r2SCAN run on MgCaSrPAs (Cmc21), under biaxial strain of +2.4% in the (100) plane finished: electron band mass = 0.39 m_0
HSE06 run on Au2Cr (Pnma), P = 3 GPa finished: magnetic moment = 0.00 μ_B/atom
HSE06 run on CaH2 (Fm-3m), under biaxial strain of +1% in the (001) plane, other dimensions fixed finished: average nearest-neighbor distance = 2.365 Å, minimum distance from Ca to its nearest neighbors = 2.365 Å, maximum distance from Ca to its first-shell neighbors = 2.365 Å
MACE-MPA-0 (machine-learned potential) run on SnHfBa3O7 (I4mm) finished: arithmetic mean of the Voigt and Reuss shear moduli = 63.93 GPa, polycrystalline Young's modulus (Hill) = 162.4 GPa, c11 = 215.4 GPa, c12 = 61.75 GPa, c13 = 72.67 GPa, c33 = 214.5 GPa
rVV10 run on C7H4Br2O (P21/m), under biaxial strain of +3% in the (010) plane, other dimensions fixed finished: electron band mass = 4.15 m_0
r2SCAN run on Zn3Mg2SSe4 (R3m), under biaxial strain of +1.5% in the (10-10) plane finished: electron band mass = 0.17 m_0
vdW-DF2 run on PdRh2 (P-3m1) finished: N(E) within ~0.2 eV of EF = 1.659 states/eV per atom, ⟨vF⟩ = 3.475 10⁵ m/s
WC run on PdTe5 (C2/m), -1% biaxial strain in the (001) plane finished: N(E) within ~0.2 eV of EF = 0.203 states/eV per atom